DFT results

crystal, method, remark, Si-H bond length in the transition state (breaking bond) [Å], "abs(ν_imag) at the TS, rigid slab [cm^-1]", "q_ads(TS), net Bader charge [e]", zero-point energy contribution to the forward activation barrier [eV]
"splitting of surface-bound Si₃H₈ into surface-bound SiH₃SiH₂SiH₂ and one hydrogen adatom on the silicon/titanium-terminated (131) face of C54 TiSi₂ (a-axis shortest, c-axis longest)", rev-vdW-DF2, it probably has a faster way to split, 1.93, 445, -1.19, -0.09